At the transition-state theory on r²SCAN+rVV10 level, SnCl4 adsorbed on methylated amorphous SiO2 (a model of SiOCH), with 2.8 Si-CH3 and 1.4 OH per nm² (1.45 nm² cell) (remark: not checked against measurements; one patch of a glass that a learned potential made; the slab may have a lower form) shows an Arrhenius desorption activation energy of the intact molecule at 250 °C of 0.47 eV, a log10 of the desorption prefactor of the molecularly adsorbed species in s⁻¹ at 250 °C of 16.8, a lg(k_des/s⁻¹), molecular desorption, T = 150 °C of 11.2, a lg(k_des/s⁻¹), molecular desorption, T = 250 °C of 12.3 and a lg(k_des/s⁻¹), molecular desorption, T = 350 °C of 13.0.